1. monoclinic Cs4Rb2Fe2O5 (space group C2/m): PBE+U total magnetic moment per atom 0.00 Bohr magnetons per atom
2. NbTi4N5 (space group R-3m): r2SCAN cell volume per atom 9.7 Å3/atom
3. cubic RbBi2 (space group Fd-3m), cell parameters taken from CsBi2: LDA (remark: doubtful) near-Fermi-level density of states (DOS, window half-width ≈ 0.2 eV) 0.657 states/eV per atom
4. rhombohedral Ga2CS (space group R3m): HSE06 theoretical energy band gap 1.67 eV